Calculated properties

When Ga₉In₂GeAs₁₂ in P3m1 (intermediate pair) is calculated with DFT-r2SCAN, the interaction energy of the pair (negative for attraction) is 0.051 eV.
When Ta2Pt2S5ClSe2 in Cm (close pair) is calculated with DFT (LDA) (remark: doubtful: it includes the strain energy of another functional's geometry), the interaction energy of the pair (negative for attraction) is -1.160 eV.
When SnAl₇Se₆S₂ in Cm (intermediate pair) is calculated with rev-vdW-DF2 (remark: doubtful: it includes the strain energy of another functional's geometry), the interaction energy of the pair (negative for attraction) is -0.173 eV.
We ran rev-vdW-DF2 on Sr₆Si₄Sb₇Se in P1 (small pair separation) (remark: doubtful: it includes the strain energy of another functional's geometry) and found that its interaction energy of the pair (negative for attraction) is 0.749 eV.
We ran DFT-PBE on Si₆BiGe₅ in P1 (distant pair) (remark: doubtful: it includes the strain energy of another functional's geometry) and found that its interaction energy of the pair (negative for attraction) is -0.256 eV.
We ran DFT-PBE on Zn₁₅P₂S₁₃ in P1 (distant pair) (remark: doubtful) and found that its interaction energy of the pair (negative for attraction) is -0.099 eV.
When Li8BC7 in Fmm2 (close pair) is calculated with DFT (LDA) (remark: doubtful: it includes the strain energy of another functional's geometry), the interaction energy of the pair (negative for attraction) is -0.646 eV.
We ran PBE+D3(BJ) on W₄PS₅Se₂ in Cm (distant pair) and found that its interaction energy of the pair (negative for attraction) is 0.115 eV.
When Zn₄Cd₄Mg₂TeS₉ in R3m (intermediate pair) is calculated with vdW-DF-C09 (remark: doubtful: it includes the strain energy of another functional's geometry), the interaction energy of the pair (negative for attraction) is -0.897 eV.
We ran PBE+D3(BJ) on Si₄O₇N in P1 (small pair separation) (remark: doubtful: it includes the strain energy of another functional's geometry) and found that its interaction energy of the pair (negative for attraction) is 0.000 eV.
When In₇Sb₇S₇P₂Te₁₂ in P1 (small pair separation) is calculated with rVV10 (remark: doubtful: the cells may differ in a second way, such as a distortion that only some of them made, so their differences needn't come from the stated change), the interaction energy of the pair (negative for attraction) is 0.178 eV.
We ran PBEsol+D3 on Si₆CN₇ in P3̄ (distant pair) (remark: doubtful: it includes the strain energy of another functional's geometry) and found that its interaction energy of the pair (negative for attraction) is -0.131 eV.
When In₂Sc₂Y₄SN₇ in I4mm (intermediate pair) is calculated with PET-OMat-S (machine-learned potential), the interaction energy of the pair (negative for attraction) is 1.151 eV.
We ran DFT (LDA) on Ga6Al12P3Si2As13 in P3 (far pair) and found that its interaction energy of the pair (negative for attraction) is -0.145 eV.
We ran DFT-PBEsol on BiSi₁₅ in P1 (intermediate pair) (remark: doubtful: the reference from which the result counts may be unsound) and found that its interaction energy of the pair (negative for attraction) is 0.319 eV.
We ran DFT-PBEsol on Ni₁₀Co₂Fe₃Mn in P4mm (intermediate pair) (remark: doubtful: the cells may differ in a second way, such as a distortion that only some of them made, so their differences needn't come from the stated change) and found that its interaction energy of the pair (negative for attraction) is -0.124 eV.